According to PET-OMat-S (machine-learned potential), PdB [Cmcm] (remark: doubtful: it relaxed to a cell whose proportions differ from the given one's by over 8%) has a lowest optical phonon frequency at Γ (imaginary shown as negative) of -103.1 cm^-1.